First-principles data

Crystal, Space group, Case, Functional, Specific surface energy [J m⁻²]
monoclinic TiP2O7, Pc, (010) surface, r2SCAN+rVV10, 1.24
beta-HfB2O5, -, (11-1) surface, r²SCAN, 1.15
trigonal ZnGeTeO6, P312, (0001) surface, r²SCAN, 0.60
hexagonal KNi2In9, P6/mmm, "(11-21) surface, non-spin-polarized", r²SCAN, 0.56
orthorhombic AlGe2As, Pmm2, (150) surface, r²SCAN, 1.19
rhombohedral Sc4As3Te, R-3m, (10-11) surface, PBEsol, 1.16
rhombohedral RbPbF3, R3c, (12-32) surface, r2SCAN+rVV10, 0.30
rhombohedral ordered Ta0.5Nb1.5O3, R-3, (10-11) surface, r²SCAN, 1.07
orthorhombic Pd3P4S2, Pbca, (100) surface, r2SCAN+rVV10, 0.25
Cs3AsTe3, P21/c, (111) surface, r2SCAN+rVV10, 0.24
ZnAl5As6, P31m, (11-20) surface, r²SCAN, 0.73
trigonal Sc15W8Ru24N12, P-3, (0001) surface, r²SCAN, 1.93